Computed values

[mBEEF] cubic Ir₄ZrMg₃ (space group Im3̄m, no. 229), neutral iridium-on-zirconium antisite defect, supercell size: 32 atoms, reference: pure elements (remark: doubtful: it includes the strain energy of another functional's geometry): formation energy = 3.88 eV
[DFT-r2SCAN] monoclinic Ga₂Rh₄La₃ (space group C2/m, no. 12), neutral rhodium-on-gallium antisite defect, supercell size: 27 atoms, reference: pure elements: formation energy = 0.96 eV